Calculations on CH3SiNO (Pnma) (biaxially strained by +2% in the (001) plane, cell otherwise fixed) with rVV10 yield a calculated band gap of 5.46 eV. Calculations on InAlO3 (R3c) ((0001) biaxial strain, ε = -0.5%) with SCAN yield a hole mass (harmonic mean over directions) of 2.451 m_e, an energy relative to the unstrained cell of 1.131 meV/atom and a mean in-plane stress, positive in tension of -2.657 GPa. With MACE-MPA-0 (machine-learned potential), we obtain for ordered In2.5Ga0.5S4 (I-4) a shear modulus (Hill average) of 15.06 GPa, a Young's modulus (Hill average) of 40.29 GPa, an elastic constant C11 of 63.60 GPa, an elastic constant C12 of 31.65 GPa, an elastic constant C13 of 32.22 GPa and an elastic constant C33 of 54.35 GPa. Calculations on Rb2Al2Se3S (Pm) with AM05 yield a calculated band gap of 2.87 eV. With WC, we obtain for RuPd3Ge4 (Pm) ((001) biaxial strain, ε = +2%) a density of states within about 0.2 eV of the Fermi level of 0.406 states/eV per atom. With PBEsol, we obtain for W5Si3 (I4/mcm) ((110) biaxial strain, ε = +0.8%) a density of states within about 0.4 eV of the Fermi level of 0.582 states/eV per atom, an energy relative to the unstrained cell of 2.978 meV/atom and a mean in-plane stress, positive in tension of 3.988 GPa. Calculations on Sc2Ir3Pb2 (R3m) with r2SCAN yield a formation energy of -0.55 eV/atom. Calculations on TiMnPtAl (F-43m) with WC (remark: doubtful: it includes the strain energy of another functional's geometry) yield a formation energy of -0.71 eV/atom.